Simulation summary

Task: estimate the optB88-vdW//rev-vdW-DF2 result for H elimination from adsorbed cyclo[C(CHC)CHCHCHCH] to adsorbed cyclo[C(CHC)CCHCHCH] plus adsorbed H on the Al-terminated Ni2Al3(10-11) surface (remark: not checked against measurements).
Answer: ΔE of reaction with adsorbates at infinite separation 0.18 eV

Task: estimate the transition-state theory on r²SCAN+rVV10 result for the reaction O-Hf(C5H5)(NMe2)2* + MeOH → O-Hf(C5H5)(NMe2)(OMe)* + HNMe2 (co-reactant's ligand exchange; following O-H* + HfCp(NMe2)3 → O-Hf(C5H5)(NMe2)2* + HNMe2; the grafted Hf is bonded to one O of the surface) on hydroxylated (101) surface of α-cristobalite SiO2, 4.9 OH nm⁻², all single silanols (1.63 nm² simulation cell) (remark: this method missed its lab check on barriers; a higher saddle may lie on the way; a lower path may exist).
Answer: lg(k/s⁻¹), adsorbed state → TS, at 400 °C 9.4

Task: estimate the r²SCAN ΔSCF on r²SCAN+rVV10 geometries result for a C atom (in C2H5; bonded to 3 H and C) of the adsorbed product of the step ZnEt2 → ZnEt* + Et* on clean InP(110) (coverage 0.68 × 10¹⁴ cm⁻²) (remark: not checked against measurements; the product may have lower forms).
Answer: core-level C 1s binding-energy shift relative to C bonded to 3 H and C in gaseous ZnEt2 -1.13 eV, initial-state part of the C 1s shift (relative to C bonded to 3 H and C in gaseous ZnEt2) 0.48 eV and final-state effect on the C 1s BE shift relative to C bonded to 3 H and C in gaseous ZnEt2 -1.61 eV

Task: estimate the r²SCAN ΔSCF on r²SCAN+rVV10 geometries result for a C atom (bonded to 3 H and C) of intact adsorbed HexSH on hydroxyl-covered monoclinic ZrO2(-111) with a bridging OH density of 4.5 × 10¹⁴ cm⁻² (coverage 0.75 × 10¹⁴ cm⁻²) (remark: its lab check passed, but had no case like this; at best metastable, as a reacted form is lower).
Answer: C 1s core-level binding energy (CLBE, from the surface's pre-adsorption vacuum level, aligned to one measured peak) 289.51 eV

Task: estimate the ωB97X-D3(BJ) result for the product complex for the gas-phase protonolysis reaction GaF2I + HI → GaFI2 + HF (spin singlet).
Answer: Ga-F internuclear distance for the bond broken in going from reactants to products 2.23 Å, Mayer bond order (MBO) of the Ga–F bond cleaved during the reaction 0.24, H-I internuclear distance for the bond broken in going from reactants to products 2.83 Å, Mayer bond order (MBO) of the H–I bond cleaved during the reaction 0.06, gallium–iodine distance for the bond that the reaction forms 2.47 Å and Ga-I Mayer bond order (bond formed by the reaction) 1.04

Task: estimate the r²SCAN+rVV10 result for a top Zr atom (originally bonded to 6 F) carrying 1 TMEDA (TMEDA = tetramethylethylenediamine) on amorphous ZrF4 (1.39 nm² cell) (remark: one site of one small amorphous model).
Answer: Bader partial charge on the zirconium atom 2.81 e, overall QTAIM (Bader) charge of the ligands 0.30 e, Δz(Zr), outward positive 0.03 Å, shortest Zr–surface bond length 2.11 Å and CN of Zr to the surface (remaining bonds, excluding ligands) 5

Q: What does HSE06 give for a complex of substitutional titanium on the hafnium site and substitutional silicon on the hafnium site (Ti_Hf–Si_Hf) in m-hafnium oxide (charge +1, spin 1/2, about C1 symmetry, nucleus: Hf with 7 O at 2.05 to 2.23 Å, 3.71 Å from the atom with the most spin) (remark: a lower, rearranged state exists; the isotropic part lacks core polarization)?
A: The isotropic component of the ¹⁷⁷Hf hyperfine tensor is -8.29 MHz and the ¹⁷⁷Hf anisotropic hyperfine parameter b (A∥ = a + 2b) is 0.26 MHz.

Q: What does rev-vdW-DF2 give for atomic B on the Rh(110) surface (1.6 B atoms/nm², most stable site)?
A: The largest atomic displacement in the host lattice is 0.11 Å and the elastic strain energy stored in the host lattice is 0.22 eV.

Q: What does HSE06 give for a Si vacancy with added 4 H near the interface of HfO2 on Si(001) (3.1 Å into the Si from interface 1, the upper (001) face of Si against HfO2) (remark: one site in one model; its depth differs with its charge)?
A: The total spin magnetic moment (q = +1) is 1 μB and the highest Hirshfeld atomic spin density, on Si, q = +1 is 0.49 μB.

Task: estimate the RPBE on r²SCAN+rVV10 geometries result for Na on free-standing pristine 1L 1H-WSe2 under +2% biaxial strain (tensile) (remark: not checked against measurements).
Answer: penetration barrier through the sheet from the landing site 5.16 eV

Task: estimate the r²SCAN result for diffusion of the interstitial O along the coincidence interface of NiAl(110) with Ru(0001) (matched at 8:15 surface cells, rotated by 30°, Ru strained by -0.2% and -2.2%) (remark: this method missed its lab check; an idealized interface).
Answer: migration activation energy E_a,m parallel to [001] 0.72 eV, migration activation energy E_a,m parallel to [1-10] 0.57 eV, excess migration barrier over bulk for the easiest direction 0.51 eV and migration barrier in the easiest direction minus the bulk's, plus the segregation energy -0.21 eV

Task: estimate the r²SCAN on r²SCAN+rVV10 geometries result for hexagonal 2H-MoS2 (P63/mmc) with Mo sites 4.17% occupied by Fe (7.7×10²⁰ dopants/cm³) (bulk, neutral dopants in a periodic supercell, pristine r2SCAN+rVV10 lattice constants, C2v site symmetry, SOC neglected) (remark: not checked against measurements; another form is close in energy, and other methods may prefer it).
Answer: conduction valley energy at K relative to the CB edge, undoped host 0.065 eV and change on doping in the energy of the conduction valley at K relative to the band edge -0.035 eV

Q: What does PBEsol on HSE06 geometries give for a vacancy on the oxygen sublattice (V_O) in rutile titanium dioxide [P42/mnm, no. 136] (charge 0, spin 1, about C1 symmetry, nucleus: Ti with 6 O at 1.98 to 2.05 Å, 7.52 Å from the atom with the most spin) (remark: not checked against measurements)?
A: The quadrupole coupling constant eQV_zz/h for titanium-47 is 12.6 MHz.

Q: What does HSE06 give for a complex of an interstitial hydrogen atom and substitutional carbon on the nitrogen site (H_i–C_N) in beta-silicon nitride (N site type: 3 × Si at mean 1.74 Å, spin polarization 1 μB at q = -1 and 0 μB at q = -2, metastable minimum used for q = -1) (remark: one charge is never the lowest (negative U); the pair isn't bound at some charges; one vibration describes it poorly; such barriers missed their lab check, and real ones can be far lower)?
A: The classical electron-capture energy barrier from the crossing of the configuration-coordinate curves, initial charge -1 is 0.14 eV.

Q: What does DD-PBE0 on HSE06 geometries give for Au on Si's site next to interstitial vanadium (V, which isn't a vacancy) in diamond cubic Si [Fd-3m] (charge 0, spin 1, about C3v symmetry, nucleus: Si with 4 Si at 2.32 to 2.42 Å and 1 V at 2.51 Å, 2.51 Å from the atom with the most spin, mean of 3 alike)?
A: The net unpaired spin inside the atomic Voronoi polyhedron is 0.043 electrons.

Q: What does r²SCAN+rVV10//rev-vdW-DF2 give for CHCCCHCCHO* → CHCCCHCCO* + H* on Ir(100) (remark: not checked against measurements)?
A: The ΔE of reaction with adsorbates at infinite separation is 0.01 eV.

Q: What does HSE06 (partly with r²SCAN force constants) + T-matrix and Boltzmann transport give for an interstitial sodium atom (Na_i) in wurtzite gallium nitride [P63mc, no. 186] ([defect] = 1×10²⁰ cm⁻³, q = +1, ignoring scattering from mobile carriers) (remark: the same calculation in r2SCAN missed its lab check on dopants that give free carriers; the defect's scattering is probably a little low)?
A: The average phonon-defect relaxation rate 1/τ at 1 THz, force-constant change only is 0.028 ns⁻¹, the average phonon-defect relaxation rate 1/τ at 1.5 THz, force-constant change only is 0.15 ns⁻¹, the average phonon-defect relaxation rate 1/τ at 2 THz, force-constant change only is 0.50 ns⁻¹, the average phonon-defect relaxation rate 1/τ at 3 THz, force-constant change only is 3.3 ns⁻¹, the average phonon-defect relaxation rate 1/τ at 4 THz, force-constant change only is 41 ns⁻¹ and the average phonon-defect relaxation rate 1/τ at 6 THz, force-constant change only is 86 ns⁻¹.

Q: What does rev-vdW-DF2 give for the CsCl-type RuSi(110) slab with one Pd-for-Si substitution 2.1 Å below its Ru/Si-terminated surface?
A: The Pd z-coordinate relative to the top atoms of the clean slab (positive towards vacuum) is -2.10 Å, the off-site displacement of Pd is 0.00 Å, the nearest-neighbor Pd–Ru distance is 2.54 Å, the nearest-neighbor Pd–Si distance is 2.89 Å, the Bader charge of the palladium atom is -0.20 e and the largest atomic displacement in the host lattice is 0.12 Å.

Q: What does HSE06 on r²SCAN geometries give for Cu on Si's site at the Si core of the Frank partial of vacancy type in SiC [P63mc] (4H polytype, Burgers vector 1/4[0001], line along ⟨11-20⟩, fault plane (0001), lowest core structure found, one defect per 12.3 Å of line) (remark: not checked against measurements)?
A: The charge transition level ε(-2/-3) in the bulk, relative to the VBM is 2.77 eV.

Task: estimate the rev-vdW-DF2 result for an ordered monolayer of the alcohol C8H18O (R-OH → RO* + ½ H2, R = octyl) on clean TiN(100) surface (grafting density 3.74 molecules/nm², 1 per simulation cell).
Answer: total number of gauche linkages in the tails 0 per cell, mean molecule–substrate bond count 1 per molecule and distance from the adsorbed molecule's O to the surface Ti it is bonded to 1.84 Å

Task: estimate the HSE06 result for substitutional gadolinium on the antimony site (Gd_Sb) in BiSbTe3 [P2/m, no. 10] (ordered alloy, chemical potentials referenced to the elemental phases) (remark: an unsure finite-size correction; the guest's 4f shell is frozen; not checked against measurements).
Answer: formation energy with the Fermi level at midgap -3.70 eV, preferred defect charge q with the electron chemical potential at mid-gap 0.00 e and defect formation energy ΔH_D,q (q = 0, E_F = E_V) -3.70 eV

Task: estimate the HSE06//r²SCAN+rVV10 result for Ge(110), with one H on each top Ge atom, after adsorbing 26.5 O per nm² (1.36 nm² cell) (remark: a rebuilt layer, which a real surface needn't reach; r2SCAN+rVV10 missed its lab check on level shifts).
Answer: HOMO level of the slab's upper half relative to vacuum -6.69 eV and CBM of the slab's upper half vs. vacuum -4.63 eV

Task: estimate the PBEsol on HSE06 geometries result for a complex of substitutional tungsten on the hafnium site and substitutional gallium on the hafnium site (W_Hf–Ga_Hf) in HZO [Pc, no. 7] (polar orthorhombic phase, Hf and Zr in alternate (001) planes, charge -2, spin 3/2, about C1 symmetry, nucleus: Ga with 6 O at 1.93 to 2.19 Å, part of the defect, 3.52 Å from the atom with the most spin).
Answer: net unpaired spin inside the atomic Voronoi polyhedron 0.009 electrons

Q: What does DD-r²SCAN + one-dimensional multiphonon theory with HSE06 coupling give for substitutional iron on the hafnium site (Fe_Hf) in hafnon (hafnium silicate) (N↑ − N↓ equivalent to 6 μB at q = 0 and 5 μB at q = -1) (remark: the spin is unsure; from an extrapolated curve; near or past the s-wave limit, so it only shows fast capture; such values missed their lab check badly, and real capture can be far faster)?
A: The direct multiphonon-emission cross section for valence-band hole capture at 300 K, q = -1 is 1.2e-13 cm².

Q: What does transition-state theory on r²SCAN+rVV10 give for the reaction Co(C5H5)(CO)* → Co(C5H5)* + CO* (further dissociation; following CoCp(CO)2 → Co(C5H5)(CO)* + CO*; the grafted Co is bonded to four Co of the surface) on bare Co(0001) (0.84 nm² cell) (remark: not checked against measurements)?
A: The log₁₀ of the first-order rate constant for barrier crossing at 100 °C, in s⁻¹ is 9.4, the log₁₀ of the first-order rate constant for barrier crossing at 200 °C, in s⁻¹ is 10.4, the log₁₀ of the first-order rate constant for barrier crossing at 300 °C, in s⁻¹ is 11.0 and the log₁₀ of the first-order rate constant for barrier crossing at 400 °C, in s⁻¹ is 11.4.

Q: What does r²SCAN ΔSCF on r²SCAN+rVV10 geometries give for a C atom (in C2H6Al; bonded to 3 H and Al; one of 2 alike) of the adsorbed product of the step AlMe3 → AlMe2* + Me* on clean Ag(111) (coverage 0.87 × 10¹⁴ cm⁻²) (remark: not checked against measurements; the product may have lower forms)?
A: The C 1s CLS (reference: C bonded to 3 H and Al in TMAl gas, WF of the adsorbate-free surface added) is -1.79 eV, the initial-state part of the C 1s shift (relative to C bonded to 3 H and Al in gaseous AlMe3, after adding the adsorbate-free surface's work function) is 0.49 eV and the final-state (screening) part of the C 1s shift (relative to C bonded to 3 H and Al in gaseous AlMe3, after adding the adsorbate-free surface's work function) is -2.28 eV.

Q: What does LDA give for a parallel bilayer of MgCl2 on PtS2 in AbC AbC stacking (sites lettered from the bottom, anions in capitals, strained to a common lattice) (remark: not checked against measurements)?
A: The VB edge position relative to E_vac on the upper side is -6.225 eV and the conduction band edge with respect to the vacuum level above the slab is -4.507 eV.

Task: estimate the DD-RSH-CAM result for substitutional silicon on the selenium site (Si_Se) in MgZn7Se8 [F-43m, no. 216] (ordered alloy, 16e, Zn×4 at 2.47 Å on average).
Answer: PL FWHM (300 K, hole capture, initial charge -1) 0.36 eV

Task: estimate the ωB97M-V//ωB97X-D3(BJ) result for the gas-phase ion-pair formation e⁻ + SnCl3(NMe2) → SnCl3⁻ + NMe2⁺ (rearranged) + e⁻ (remark: not checked against measurements).
Answer: thermochemical onset at 0 K 4.14 eV

Q: What does optB88-vdW on rev-vdW-DF2 geometries give for an ordered monolayer of the amine C18H39N (R-NH2 → RNH2*, R = octadecyl) on clean Pd(111) (grafting density 5.09 molecules/nm², 1 per simulation cell) (remark: not checked against measurements; r2SCAN+rVV10's magnetism here may be an artefact)?
A: The energy of reaction per attached molecule starting from the unfunctionalised substrate and the gas (negative if downhill) is -2.78 eV.

Q: What does r²SCAN give for an interstitial carbon atom (C_i) in Ta5N6 [P63/mcm, no. 193] (C on the N site with the host atom pushed off it, p(CH4) = p(H2) = 1 bar, assuming no compound formation) (remark: not checked against measurements; the real crystal is probably full of vacancies, unlike this ideal one)?
A: The log10 of the carbon solubility (atoms per host atom) at 100 °C is -59.5, the log10 of the carbon solubility (atoms per host atom) at 400 °C is -30.9 and the log10 of the carbon solubility (atoms per host atom) at 800 °C is -17.4.

Q: What does HSE06 give for C on B's site next to S on N's site in BN [F-43m] (charge +1, spin 1/2, about C3v symmetry, nucleus: N with 4 B at 1.53 to 1.58 Å, 4.39 Å from the atom with the most spin, mean of 3 alike)?
A: The a_iso(¹⁴N) is 4.23 MHz, the dipolar hyperfine coupling T of ¹⁴N (A∥ = A_iso + 2T) is 0.45 MHz, the net unpaired spin inside the atomic Voronoi polyhedron is 0.010 electrons, the spin-up minus spin-down s occupation in the atom's PAW sphere is 0.001 electrons and the p contribution to the site's PAW-sphere spin magnetisation is 0.004 electrons.